Simulation summary

Sr<sub>2</sub>FeCuO<sub>4</sub> [#38], SL with (m, n) = (1, 1) by HSE => calculated VBM–CBM gap 0.00 eV
NiAgIn4 [P4/mbm], 2 + 2 superlattice by DFT-LDA (remark: doubtful: it includes the strain energy of another functional's geometry) => formation energy -0.08 eV per atom